With RPBE//rev-vdW-DF2, we obtain for *CH3CH2CH2CH3 → *CH3CH2CH2CH2 + *H over Ir(100) (remark: not checked against measurements) a reaction energy (each species adsorbed separately) of -0.07 eV.

Calculations on the reaction SnH4(g) → SnH3* + H* (dissociative adsorption) at the two atoms of the upper terrace's last dimer (bare Si and bare Si) on clean silicon (001) 2×1 surface with SB steps of the rebonded type (cell cross-section 4.73 nm² parallel to the surface) with HSE06-D3(BJ)//r2SCAN+rVV10 (remark: not checked against measurements; the steps were kept buckled, though a level form with spins is lower in some methods) yield a reaction energy (from the separated reactants to the product) of -2.58 eV.

With r2SCAN+rVV10//rev-vdW-DF2, we obtain for the reaction PH3* → PH2* + H* on Al-terminated NiAl(100) (remark: not checked against measurements) a reaction energy (each species adsorbed separately) of -1.34 eV.

With r2SCAN+rVV10//rev-vdW-DF2, we obtain for the reaction Hf(cyclo[CCHCHCHCH])(N(CH3)2)3* → Hf(N(CH3)2)3* + cyclo[CCHCHCHCH]* on Si-terminated HfSi(210) (axes b < c < a) (remark: this method puts whole depositions too far uphill; an adsorbate's ring lies on the surface, and has nearly left its metal) a reaction energy (each species adsorbed separately) of -0.36 eV.

Calculations on the reaction Si-Si + H2S → Si-SH + H-Si of one molecule with one Si-Si bond in hydrogenated amorphous silicon carbide (a-SiC:H, 42 at.% H, Si40C44H60 cell) (on average for 3 bonds taken as representative) with PBE0-D3(BJ) on r2SCAN+rVV10 geometries (remark: the same calculation in r2SCAN+rVV10 missed its lab check on reaction energies; the glass is a bond-switching model; many such bonds gave no path) yield a reaction energy (from the free gas and the empty glass, negative if favourable) of 0.71 eV.

Calculations on the dissociation of adsorbed CH3CH into adsorbed CH3C and H on Ni/Si-terminated NiSi(010) (b < a < c setting) with optB88-vdW//rev-vdW-DF2 (remark: not checked against measurements) yield a reaction energy (each species adsorbed separately) of 0.24 eV.

Calculations on *HCOOH → *CHOH + *O on Ru(0001) predosed with chlorine to 5.9 atoms nm⁻² (1.02 nm² of surface per periodic cell) with RPBE//rev-vdW-DF2 (remark: not checked against measurements; an adsorbed state may be short-lived) yield a reaction energy (each species adsorbed separately) of 0.54 eV.

With optB88-vdW//rev-vdW-DF2, we obtain for the reaction MoHCp2Cl* → MoCp2Cl* + H* on Mo(110) (remark: this method puts whole depositions too far uphill; an adsorbate's ring lies on the surface, and has nearly left its metal) a reaction energy (each species adsorbed separately) of 0.00 eV.

With r2SCAN+rVV10, we obtain for the reaction C2H5* → H* + C2H4(g) (β-hydride elimination; the group's β H atom goes to a surface Sb atom that is bonded to its site) at two bonded surface atoms (Al-C2H5 and bare Sb) on otherwise clean AlSb(110) (1.61 nm² cell) (remark: not checked against measurements) a reaction energy (to the separated products) of 2.09 eV, a reaction energy (to the adsorbed products, before desorption) of 1.35 eV and a desorption energy of the gaseous product of 0.74 eV.

Calculations on CH2CHCC_ads → CHCHCC_ads + H_ads on aluminum-terminated Ni2Al3(10-11) with rev-vdW-DF2 (remark: not checked against measurements) yield a reaction energy (each species adsorbed separately) of 0.23 eV.

Calculations on the reaction PH3(g) → PH2* + H* (dissociative adsorption; PH2 goes to the In atom and H to the As atom) at two bonded surface atoms (bare In and bare As) on unpassivated clean GaAs(110) surface (cell cross-section 1.35 nm² parallel to the surface) with ωB97M-V//r2SCAN+rVV10 (remark: not checked against measurements) yield a reaction energy (from the separated reactants to the product) of -0.51 eV.

Calculations on the ligand transfer F* + AlCl3 → Cl* + AlFCl2, which hands Cl to a top Mg atom (originally bonded to 5 F) on (110)-oriented MgF2 surface (simulation cell with a 1.58 nm² cross-section parallel to the surface) with RPBE//r2SCAN+rVV10 (remark: not checked against measurements; the ligand ends on another atom) yield a reaction energy (from the separated reactants to the separated products) of 0.31 eV.

Calculations on the reaction Zn-O + NH3 → Zn-NH2 + H-O of one molecule with one Zn-O bond in amorphous-phase InGaZnO4 (at one 1.97 Å bond picked for a low transition state, with the attacked Zn bonded to 5 O, and the leaving O to 2 Zn, 1 Ga and 1 In at angles of 91°, 104° and 148° to the bond) with rev-vdW-DF2 on r2SCAN+rVV10 geometries (remark: the same calculation in r2SCAN+rVV10 missed its lab check on reaction energies; a learned potential made the glass; other bonds change too; the search is unsure in glasses with a metal; the attacked bond doesn't fully break; includes a lasting rearrangement of the glass) yield a reaction energy (from the free gas and the empty glass, negative if favourable) of -0.06 eV.

Calculations on the reaction cyclo[CH2CH2CH2CHCHCH]* → chd* + H* on Al/Ru-terminated RuAl(110) (chd: 1,3-cyclohexadiene) with rev-vdW-DF2 (remark: not checked against measurements) yield a reaction energy (each species adsorbed separately) of -0.37 eV.

With optB88-vdW//rev-vdW-DF2, we obtain for HCHO* → CH2* + O* on Rh(111) precovered with 3.0 CH2CHCH2/nm² (1.01 nm² of surface per periodic cell) (remark: not checked against measurements) a reaction energy (each species adsorbed separately) of -0.09 eV.

Calculations on the reaction Sc(MeCp)* → Sc(cyclo[C(CH2)CHCHCHCH])* + H* on Sc/Si-terminated ScSi(010) (axes c < a < b) with r2SCAN+rVV10//rev-vdW-DF2 (remark: this method puts whole depositions too far uphill) yield a reaction energy (each species adsorbed separately) of -0.36 eV.

With optB88-vdW//rev-vdW-DF2, we obtain for the reaction Cu(Me-amd)* + H* → Cu* + HMe-amd* on Al/Cu-terminated η2-CuAl(001) (axes b < c < a) (HMe-amd: N,N'-dimethylacetamidine, Me-amd: N,N'-dimethylacetamidinate) (remark: this method puts whole depositions too far uphill) a reaction energy (each species adsorbed separately) of 0.08 eV.

Calculations on the reaction Hf(N(CH3)2)4(NH3)* → Hf(HN(CH3)2)(N(CH3)2)3(NH2)* on Hf/N-terminated HfN(100) with r2SCAN+rVV10//rev-vdW-DF2 (remark: this method puts whole depositions too far uphill) yield a reaction energy (each species adsorbed separately) of -1.12 eV.

Calculations on the ligand transfer F* + SiCl4 → Cl* + SiFCl3, which hands Cl to the added Zr atom (originally bonded to 6 F; already with 2 Cl in place of as many F) on β-ZrF4(100) with one added ZrF4 unit (1.54 nm² cell) with r2SCAN+rVV10 (remark: not checked against measurements; the product has a lower form) yield a reaction energy (from the separated reactants to the separated products) of 0.42 eV and a desorption energy of the gaseous product of 0.58 eV.

With rev-vdW-DF2, we obtain for the reaction SiH2Cl2* → SiHCl2* + H* on Si-terminated NbSi2(10-12) precovered with 5.2 I per nm² (1.53 nm² cell) (remark: not checked against measurements; the surface itself rearranges) a reaction energy (each species adsorbed separately) of -0.30 eV.

With optB88-vdW//rev-vdW-DF2, we obtain for the reaction Si2H6* → SiH3SiH2* + H* on Si-terminated tetragonal MoSi2(112) precovered with 3.6 (Cp) per nm² (1.65 nm² of surface per periodic cell) (remark: not checked against measurements; the search may have missed a lower arrangement of the layer) a reaction energy (each species adsorbed separately) of 0.15 eV.

Calculations on the reaction O-ZnCl* + H2O → O-Zn(OH)* + HCl (co-reactant's ligand exchange; following O-H* + ZnCl2 → O-ZnCl* + HCl; the grafted Zn is bonded to one O and one OH of the surface) on hydroxylated wurtzite ZnO(0001) bearing 5.6 bridging OH groups per nm² (calculated in a cell of 1.08 square nanometers) with RPBE//r2SCAN+rVV10 (remark: not checked against measurements; the polar slab has an unscreened field; the reference surface relaxed to a lower form; the surface rearranged as it relaxed) yield a reaction energy (from the separated reactants to the separated products, at the best site found) of 0.88 eV.

With r2SCAN+rVV10, we obtain for the reaction PH2* + H* → PH* + H2(g) (elimination from an adsorbed fragment; the group's H leaves with the other site's H) at two bonded surface atoms (Ge-PH2 and Ge-H) on otherwise H-saturated Ge(110) (cell cross-section 1.36 nm² parallel to the surface) (remark: not checked against measurements) a reaction energy (to the separated products, at the best site found) of 1.54 eV.

Calculations on the reaction O-H* + O-Sn(NMe2)3* → (O)2Sn(NMe2)2* + HNMe2 (later ligand exchange; following O-H* + Sn(NMe2)4 → O-Sn(NMe2)3* + HNMe2; the grafted Sn is bonded to one O of the surface) on α-cristobalite SiO2(101) with a single-silanol surface concentration of 4.9 × 10¹⁴ cm⁻² (calculated in a cell of 1.63 square nanometers) with RPBE//r2SCAN+rVV10 (remark: not checked against measurements) yield a reaction energy (to the separated products) of -0.57 eV, a reaction energy (to the separated products, at the best site found) of -0.71 eV, a reaction energy (to the adsorbed products, before desorption) of 0.17 eV and a desorption energy of the gaseous product of -0.73 eV.